DFT results

GeSiO₄ (space group P6₃, hexagonal) by rigid-ion Morse (force field) (remark: doubtful) -> mean atomic volume 18.9 Å3/atom